* Sr2LaSe3 in P-3m1: r²SCAN+rVV10 bulk elastic modulus 55 GPa
* C10H11NO3S in P-1: r²SCAN+rVV10 second-order elastic constant C11 18.1 GPa, second-order elastic constant C12 7.1 GPa, second-order elastic constant C13 8.5 GPa, second-order elastic constant C22 33.5 GPa, second-order elastic constant C23 8.0 GPa, second-order elastic constant C33 31.3 GPa
* NaLaSe4 in P4/nbm, #125: r²SCAN+rVV10 Bader partial charge averaged over Na sites 0.87 e, Bader partial charge averaged over La sites 1.80 e, Bader partial charge averaged over Se sites -0.67 e
* Pd2AuIn2 in Cmc21, #36: r2SCAN meta-GGA shear modulus 29.0 GPa, E-modulus 80.4 GPa, lateral contraction ratio ν 0.39, density ρ 11.7 g/cm3, modulus of hydrostatic compression 118 GPa, universal anisotropy index A^U 0.68
* BaAuInSn2 in I4mm: r2SCAN meta-GGA optical absorption per unit volume of a small spherical particle in water between 400 and 700 nm 16 μm²/μm³, optical absorption per unit volume of a small spherical particle in water between 700 and 1350 nm 4.7 μm²/μm³
* Ca2SnAs2 in P4/mbm, #127: r²SCAN+rVV10 optical absorption per unit volume of a small spherical particle in water between 400 and 700 nm 12 μm²/μm³, optical absorption per unit volume of a small spherical particle in water between 700 and 1350 nm 11 μm²/μm³
* Y3NS2 in P-3m1, #164: r2SCAN meta-GGA E_form -2.13 eV/atom
* ScRh2Ge in I4/mmm, #139: r2SCAN meta-GGA Bader partial charge averaged over Sc sites 1.56 e, Bader partial charge averaged over Rh sites -0.79 e, Bader partial charge averaged over Ge sites 0.02 e
* CeIrSb in Pnma, #62: r2SCAN meta-GGA calculated SOC-corrected band gap 0.00 eV
* lanthanum sesquiselenide in Pnma, #62: r²SCAN+rVV10 shifted to the HSE06 gap long-wavelength index of refraction 2.79, optical dielectric constant 7.80, refractive index at 589 nm 3.21, optical anisotropy Δn in the long-wavelength limit 0.049, 589 nm birefringence 0.086, threshold energy for direct absorption of 1 per micrometer 1.83 eV
* Ir2PtGe4 in C2/m, #12: r2SCAN meta-GGA second-order elastic constant C44 66.9 GPa, second-order elastic constant C55 69.1 GPa, second-order elastic constant C66 61.7 GPa, second-order elastic constant C15 -17.4 GPa, second-order elastic constant C25 -12.0 GPa, second-order elastic constant C35 26.0 GPa
* Sr2PtAu3Ga4 in P-4m2, #115: r2SCAN meta-GGA Pt 5d orbital occupancy per atom 9.1, centroid of the occupied Pt 5d PDOS (E_F = 0) -3.23 eV, Au 5d orbital occupancy per atom 9.6, centroid of the occupied Au 5d PDOS (E_F = 0) -5.17 eV, Ga 4s orbital occupancy per atom 1.4, centroid of the occupied Ga 4s PDOS (E_F = 0) -6.42 eV